Simulation summary

We ran r2SCAN meta-GGA on Y₄NiPt₃ (Pmm2, No. 25) and found that its abs. cross section per particle volume (small sphere in water, 400–700 nm) is 19 μm²/μm³ and its abs. cross section per particle volume (small sphere in water, 700–1350 nm) is 6.3 μm²/μm³.

We ran r2SCAN meta-GGA on Ca3Pd5Zn2 (P4/mbm) and found that its E_f is -0.64 eV atom⁻¹.

When Ca6As2PI3 (C2/m) is calculated with r2SCAN+rVV10, the energy spacing of the two uppermost valence bands is 0.00 eV.

When Na3PoS2 (Ibam) is calculated with HSE06 hybrid DFT, the computed band gap with SOC is 0.00 eV.